Computed values

HSE06 predicts that MgZn3S3Te in P3m1 (+1.5% uniaxial strain along [11-20]) has a calculated band gap Eg of 1.30 eV. HSE06 gives trigonal GeSi11 in P3m1 a calculated band gap Eg of 1.09 eV. SCAN predicts that CuAu-I-type GaAs0.5Sb0.5 (remark: doubtful: so small a gap may close between the k-points) has a calculated band gap Eg of 0.07 eV. Experiment gives GaAs0.5Sb0.5 (alloy, F-43m) a band gap of 0.81 eV. HSE06@PBE gives monoclinic Bi3Se4Br in C2/m (+1.6% axial strain in the [010] direction) (remark: doubtful: the step to a band edge, which was taken from another method's bands, may not hold here) a calculated band gap Eg of 1.39 eV. PBE predicts that SnGe4STe4 in R3m (-1.5% biaxial strain in the (11-20) plane) has a calculated band gap Eg of 0.35 eV. PBEsol gives tetragonal ordered Ge0.5Si0.5O2 in P-4m2 (at 5 gigapascals) a calculated band gap Eg of 2.98 eV. HSE06@PBE predicts that tetragonal Ga2InN3 in I-4m2 (+1% (001) biaxial strain) has a calculated band gap Eg of 1.77 eV. vdW-DF-C09 gives cubic fluorite SnO2 a calculated band gap Eg of 0.00 eV. Experimentally, SnO2 (P42/mnm) has a band gap of 3.6 eV (bulk). GW (G0W0 from PBEsol) predicts that cubic TaNa3Se4 in I-43m has a calculated band gap Eg of 2.84 eV. LAK gives orthorhombic Si4C3Ge in Amm2 (ε = +2.4% along [010], all other strain components zero) a calculated band gap Eg of 0.00 eV. WC gives monoclinic AlSc3YN5 in Cm a calculated band gap Eg of 0.29 eV. PBEsol gives alpha-Ga (ε = +2.4% along [010], all other strain components zero) a calculated band gap Eg of 0.00 eV. Experimentally, unstrained Ga (Cmce) has a band gap of 0 eV (a metal, no gap).